When AlMnSm2O6 (#14) is calculated with r2SCAN+U, the incompressibility is 177 GPa.